{"formula": "a-In–Ga–Zn–O with cation ratio In:Ga:Zn = 1:2:1", "case": "O atom (of those within 4 Å) whose 1s level changes most at an O vacancy (charge +2)", "xc": "LAK with a full core hole on r2SCAN geometries", "remark": "such values missed their lab check; a learned potential made the glass; some sites aren't minima in HSE06; some sites include a lasting rearrangement of the glass", "mean O K-edge absorption onset over the 3 sites bonded to 3 Ga (cross-section threshold 0.25 Mb, 1 eV broadening, calibrated to the measured ZnO peak) [eV]": 532.26, "mean O K-edge onset energy of the 3 sites coordinated by 2 In and 1 Ga (at a cross section of 0.25 Mb, 1 eV broadening, aligned to the experimental ZnO peak) [eV]": 531.38, "mean O K-edge onset energy of the 3 sites coordinated by 1 In and 2 Ga (at a cross section of 0.25 Mb, 1 eV broadening, aligned to the experimental ZnO peak) [eV]": 532.00, "O K-edge onset for O bonded to 1 In + 2 Ga + 1 Zn (σ = 0.25 Mb, 1 eV broadening, calibrated to expt. ZnO peak, avg. of 4 sites) [eV]": 532.09, "34-site mean of the normalised first moment M1/M0 of the O K-edge XAS (528–548 eV integration window, 1 eV broadening, calibrated against the measured ZnO peak) [eV]": 538.47, "O K-edge absorption centroid (528–548 eV, 1 eV broadening, calibrated to the measured ZnO peak, minimum over 34 sites) [eV]": 538.09}
{"formula": "amorphous In-Ga-Zn oxide (In:Ga:Zn = 4:2:3)", "case": "mean spectrum of 48 random O atoms, defect-free, 1 eV broadening, energy scale calibrated to ZnO's measured peak", "xc": "LAK with a full core hole on r2SCAN geometries", "remark": "such values missed their lab check; a learned potential made the glass", "O K-edge absorption onset at a cross section of 0.25 Mb [eV]": 531.76, "normalized first moment of the O K-edge XAS spectrum over 528–548 eV [eV]": 538.50, "oxygen K-shell absorption peak energy Ep (only peak) [eV]": 534.2}
{"formula": "a-In–Ga–Zn–O with cation ratio In:Ga:Zn = 1:1:4", "case": "O atom (neighbours Ga at 1.86 Å (which has 4 O), Zn at 1.95 Å (4 O), Zn at 1.95 Å (4 O)), quenched structure 5, no defects, broadening of 1 eV, energy axis shifted so the ZnO peak matches experiment", "xc": "r2SCAN with half a core hole", "remark": "such values missed their lab check; a learned potential made the glass", "O K-edge absorption onset at a cross section of 0.25 Mb [eV]": 532.05, "normalized first moment of the O K-edge XAS spectrum over 528–548 eV [eV]": 538.78, "oxygen K-edge absorption peak energy (1st of 2 peaks) [eV]": 534.5, "E_peak (O K-edge XAS, 2nd of 2 peaks) [eV]": 537.2}
{"formula": "am-Ga2O3", "case": "O atom (neighbours Ga at 1.86 Å (which has 4 O), Ga at 1.87 Å (4 O), Ga at 1.90 Å (4 O)), quenched structure 7, no defects, broadening of 1 eV, energy axis shifted so the ZnO peak matches experiment", "xc": "r2SCAN with half a core hole", "remark": "such values missed their lab check; a learned potential made the glass", "O K-edge absorption onset at a cross section of 0.25 Mb [eV]": 533.35, "normalized first moment of the O K-edge XAS spectrum over 528–548 eV [eV]": 539.38, "oxygen K-edge absorption peak energy (1st of 2 peaks) [eV]": 535.2, "E_peak (O K-edge XAS, 2nd of 2 peaks) [eV]": 538.4}
{"formula": "non-crystalline In-Zn oxide of metal composition In:Zn = 2:1", "case": "O atom (neighbours In at 2.17 Å (which has 5 O), In at 2.18 Å (6 O), In at 2.20 Å (6 O), In at 2.26 Å (6 O)), quenched structure 4, no defects, broadening of 1 eV, energy axis shifted so the ZnO peak matches experiment", "xc": "r2SCAN with a full core hole", "remark": "such values missed their lab check; a learned potential made the glass", "O K-edge absorption onset at a cross section of 0.25 Mb [eV]": 531.61, "normalized first moment of the O K-edge XAS spectrum over 528–548 eV [eV]": 538.24, "oxygen K-edge absorption peak energy (1st of 3 peaks) [eV]": 533.6, "E_peak (O K-edge XAS, 2nd of 3 peaks) [eV]": 538.8, "O K-edge photoabsorption peak location (no. 3 of 3) [eV]": 546.6}
{"formula": "amorphous InGaZnO4 (cooled at 270 K/ps)", "case": "O atom (neighbours Zn at 1.97 Å (which has 4 O), In at 2.07 Å (5 O), Zn at 2.07 Å (4 O), In at 2.20 Å (5 O)), defect-free, quenched sample 5, 1 eV broadening, energy scale calibrated to ZnO's measured peak", "xc": "r2SCAN with a full core hole", "remark": "such values missed their lab check; a learned potential made the glass", "O K-edge absorption onset at a cross section of 0.25 Mb [eV]": 531.90, "normalized first moment of the O K-edge XAS spectrum over 528–548 eV [eV]": 538.40, "oxygen K-edge absorption peak energy (1st of 3 peaks) [eV]": 533.6, "E_peak (O K-edge XAS, 2nd of 3 peaks) [eV]": 536.5, "O K-edge photoabsorption peak location (no. 3 of 3) [eV]": 543.7}
{"formula": "a-In–Ga–Zn–O with cation ratio In:Ga:Zn = 2:1:1", "case": "O atom (of those within 4 Å) whose 1s level changes most at an O vacancy (charge +2)", "xc": "r2SCAN with half a core hole", "remark": "such values missed their lab check; a learned potential made the glass; some sites aren't minima in HSE06; some sites include a lasting rearrangement of the glass", "mean O K-edge onset energy of the 3 sites coordinated by 2 In and 2 Zn (at a cross section of 0.25 Mb, 1 eV broadening, aligned to the experimental ZnO peak) [eV]": 531.04, "mean O K-edge onset energy of the 3 sites coordinated by 3 In and 1 Ga (at a cross section of 0.25 Mb, 1 eV broadening, aligned to the experimental ZnO peak) [eV]": 531.26, "O K-edge onset for O bonded to 1 In + 1 Ga + 1 Zn (σ = 0.25 Mb, 1 eV broadening, calibrated to expt. ZnO peak, avg. of 6 sites) [eV]": 531.50, "34-site mean of the normalised first moment M1/M0 of the O K-edge XAS (528–548 eV integration window, 1 eV broadening, calibrated against the measured ZnO peak) [eV]": 538.68, "O K-edge absorption centroid (528–548 eV, 1 eV broadening, calibrated to the measured ZnO peak, minimum over 34 sites) [eV]": 538.07, "highest O K-edge XAS centroid among 34 sites (528–548 eV window, 1 eV broadening, aligned to the experimental peak of ZnO) [eV]": 539.28}
{"formula": "non-crystalline In-Zn oxide of metal composition In:Zn = 1:3", "case": "O atom (neighbours Zn at 1.94 Å (which has 4 O), Zn at 1.95 Å (4 O), Zn at 1.98 Å (4 O), Zn at 2.10 Å (4 O)), quenched structure 6, no defects, broadening of 1 eV, energy axis shifted so the ZnO peak matches experiment", "xc": "r2SCAN with a full core hole", "remark": "such values missed their lab check; a learned potential made the glass", "O K-edge absorption onset at a cross section of 0.25 Mb [eV]": 531.94, "normalized first moment of the O K-edge XAS spectrum over 528–548 eV [eV]": 538.65, "oxygen K-edge absorption peak energy (1st of 2 peaks) [eV]": 535.1, "E_peak (O K-edge XAS, 2nd of 2 peaks) [eV]": 536.8}
{"formula": "non-crystalline Ga-Zn oxide of metal composition Ga:Zn = 1:5", "case": "O atom (neighbours Zn at 1.87 Å (which has 3 O), Zn at 1.89 Å (4 O), Zn at 1.89 Å (4 O), Zn at 2.20 Å (5 O); 3.66 Å from the defect) at an O vacancy (charge +2; the missing O was bonded to 4 Zn; nearest metals Zn at 2.3 Å, Zn at 2.4 Å, Zn at 2.6 Å, Zn at 3.3 Å and Zn at 3.4 Å), spectrum broadened by 1 eV, photon energies calibrated using the experimental ZnO peak", "xc": "LAK with a full core hole on r2SCAN geometries", "remark": "such values missed their lab check; a learned potential made the glass", "O K-edge absorption onset at a cross section of 0.25 Mb [eV]": 531.74, "normalized first moment of the O K-edge XAS spectrum over 528–548 eV [eV]": 538.71, "oxygen K-edge absorption peak energy (1st of 4 peaks) [eV]": 533.8, "E_peak (O K-edge XAS, 2nd of 4 peaks) [eV]": 537.0, "O K-edge photoabsorption peak location (no. 3 of 4) [eV]": 541.3, "oxygen K-edge absorption peak energy (4th of 4 peaks) [eV]": 545.3}
{"formula": "a-In–Ga–Zn–O with cation ratio In:Ga:Zn = 1:3:2", "case": "O atom (neighbours Ga at 1.87 Å (which has 4 O), Zn at 2.02 Å (5 O), Zn at 2.04 Å (4 O)), quenched structure 7, no defects, broadening of 1 eV, energy axis shifted so the ZnO peak matches experiment", "xc": "LAK with a full core hole on r2SCAN geometries", "remark": "such values missed their lab check; a learned potential made the glass", "O K-edge absorption onset at a cross section of 0.25 Mb [eV]": 531.88, "normalized first moment of the O K-edge XAS spectrum over 528–548 eV [eV]": 538.67, "oxygen K-edge absorption peak energy (1st of 6 peaks) [eV]": 533.8, "E_peak (O K-edge XAS, 2nd of 6 peaks) [eV]": 537.0, "O K-edge photoabsorption peak location (no. 3 of 6) [eV]": 539.2, "oxygen K-edge absorption peak energy (4th of 6 peaks) [eV]": 541.5}
{"formula": "am-In2O3", "case": "O atom (neighbours In at 2.03 Å (which has 5 O), In at 2.05 Å (5 O), In at 2.09 Å (6 O)), quenched structure 5, no defects, broadening of 1 eV, energy axis shifted so the ZnO peak matches experiment", "xc": "r2SCAN with half a core hole", "remark": "such values missed their lab check; a learned potential made the glass", "O K-edge absorption onset at a cross section of 0.25 Mb [eV]": 531.45, "normalized first moment of the O K-edge XAS spectrum over 528–548 eV [eV]": 538.59, "oxygen K-edge absorption peak energy (1st of 2 peaks) [eV]": 533.4, "E_peak (O K-edge XAS, 2nd of 2 peaks) [eV]": 538.4}
{"formula": "a-In–Ga–Zn–O with cation ratio In:Ga:Zn = 2:1:2", "case": "mean spectrum of 8 random O atoms, quenched structure 5, no defects, broadening of 1 eV, energy axis shifted so the ZnO peak matches experiment", "xc": "r2SCAN with a full core hole", "remark": "such values missed their lab check; a learned potential made the glass", "O K-edge absorption onset at a cross section of 0.25 Mb [eV]": 531.84, "normalized first moment of the O K-edge XAS spectrum over 528–548 eV [eV]": 538.48, "oxygen K-shell absorption peak energy Ep (only peak) [eV]": 534.0}
{"formula": "non-crystalline In-Ga oxide of metal composition In:Ga = 1:1", "case": "O atom (neighbours Ga at 1.90 Å (which has 5 O), In at 2.13 Å (5 O), In at 2.14 Å (6 O), In at 2.38 Å (7 O)), quenched structure 8, no defects, broadening of 1 eV, energy axis shifted so the ZnO peak matches experiment", "xc": "LAK with a full core hole on r2SCAN geometries", "remark": "such values missed their lab check; a learned potential made the glass", "O K-edge absorption onset at a cross section of 0.25 Mb [eV]": 531.90, "normalized first moment of the O K-edge XAS spectrum over 528–548 eV [eV]": 538.53, "oxygen K-edge absorption peak energy (1st of 2 peaks) [eV]": 533.9, "E_peak (O K-edge XAS, 2nd of 2 peaks) [eV]": 538.2}
{"formula": "non-crystalline Ga-Zn oxide of metal composition Ga:Zn = 1:1", "case": "O atom (neighbours Ga at 1.86 Å (which has 4 O), Ga at 1.86 Å (5 O), Zn at 2.21 Å (4 O), Zn at 2.27 Å (5 O); 2.61 Å from the defect) at an O vacancy (charge +2; the missing O was bonded to 2 Ga and 1 Zn; nearest metals Zn at 1.5 Å, Ga at 2.1 Å, Ga at 2.9 Å, Zn at 3.1 Å and Ga at 3.3 Å), spectrum broadened by 1 eV, photon energies calibrated using the experimental ZnO peak", "xc": "r2SCAN with half a core hole", "remark": "such values missed their lab check; a learned potential made the glass; includes a lasting rearrangement of the glass", "O K-edge absorption onset at a cross section of 0.25 Mb [eV]": 532.32, "normalized first moment of the O K-edge XAS spectrum over 528–548 eV [eV]": 538.98, "oxygen K-edge absorption peak energy (1st of 3 peaks) [eV]": 535.4, "E_peak (O K-edge XAS, 2nd of 3 peaks) [eV]": 540.6, "O K-edge photoabsorption peak location (no. 3 of 3) [eV]": 543.4}
{"formula": "a-In–Ga–Zn–O with cation ratio In:Ga:Zn = 2:3:1", "case": "O atom (neighbours In at 2.09 Å (which has 5 O), In at 2.09 Å (5 O), Ga at 2.09 Å (6 O)), quenched structure 4, no defects, broadening of 1 eV, energy axis shifted so the ZnO peak matches experiment", "xc": "LAK with a full core hole on r2SCAN geometries", "remark": "such values missed their lab check; a learned potential made the glass", "O K-edge absorption onset at a cross section of 0.25 Mb [eV]": 531.12, "normalized first moment of the O K-edge XAS spectrum over 528–548 eV [eV]": 538.28, "oxygen K-edge absorption peak energy (1st of 4 peaks) [eV]": 532.9, "E_peak (O K-edge XAS, 2nd of 4 peaks) [eV]": 534.8, "O K-edge photoabsorption peak location (no. 3 of 4) [eV]": 538.1, "oxygen K-edge absorption peak energy (4th of 4 peaks) [eV]": 545.4}
{"formula": "a-In–Ga–Zn–O with cation ratio In:Ga:Zn = 1:3:6", "case": "O atom (neighbours Zn at 1.95 Å (which has 4 O), Zn at 1.96 Å (4 O), Zn at 2.01 Å (4 O), Zn at 2.11 Å (4 O); 2.0 Å from the defect) at an O vacancy (charge +2; the missing O was bonded to 1 Ga and 3 Zn; nearest metals Zn at 2.0 Å, Zn at 2.1 Å, Zn at 2.1 Å, Ga at 2.5 Å and Zn at 3.2 Å), spectrum broadened by 1 eV, photon energies calibrated using the experimental ZnO peak", "xc": "r2SCAN with a full core hole", "remark": "such values missed their lab check; a learned potential made the glass", "O K-edge absorption onset at a cross section of 0.25 Mb [eV]": 531.93, "normalized first moment of the O K-edge XAS spectrum over 528–548 eV [eV]": 538.61, "oxygen K-edge absorption peak energy (1st of 4 peaks) [eV]": 533.3, "E_peak (O K-edge XAS, 2nd of 4 peaks) [eV]": 536.9, "O K-edge photoabsorption peak location (no. 3 of 4) [eV]": 541.9, "oxygen K-edge absorption peak energy (4th of 4 peaks) [eV]": 545.4}